formula & space group & case & theory & remark & result \\
\hline
Hg₃S₂Se & Cm, no. 8 & (010) surface, 19.0 Å film & PBE+D3 & - & surface energy 0.3 J m⁻² \\
TaMo & - & (010) film, about 14 Å thick ({110} on the underlying cubic axes), with Ti for the outermost Ta & DFT (PBE) & - & DOS within ~0.2 eV of EF 0.993 states/eV per atom \\
HgZn2Te3 & P3m1 & (11-20) surface, 4.4 Å film & DFT-LDA & doubtful: it includes the strain energy of another functional's geometry & surface energy 0.3 J m⁻² \\
CoNiGeSi & P2₁, no. 4 & - & PET-OMat-S (machine-learned potential) & - & Voigt–Reuss–Hill shear modulus 67.26 GPa; Young's modulus E in the Hill approximation 178.6 GPa \\
AlGaO₃ & Cm, no. 8 & - & SevenNet-l3i5 (machine-learned potential) & - & volume per atom 10 Å³ per atom \\
α-LiAlO₂ & - & - & DFT (PBEsol) & - & computed band gap 6.4 eV \\
In3AlP3Sb & Amm2 & neutral In-on-Sb antisite, 32-atom cell & HSE06 hybrid DFT & doubtful: the moment doesn't fit the electron count, so bands are partly filled on this k-mesh & computed energy gap between occupied and unoccupied states 0.000 eV; net spin magnetic moment per cell 0.997 Bohr magnetons; largest atomic spin magnetic moment 0.142 Bohr magnetons \\
M'-YTaO₄ & P2/c, no. 13 & (010) surface, 5.5 Å film & r2SCAN+D3(BJ) & - & electron affinity 2.7 eV \\